Simulation summary

A sheet of Pb₂MgI₆ (C2/m) (2 monolayers) was studied in HISS+SOC, where its electron affinity equals 4.03 eV.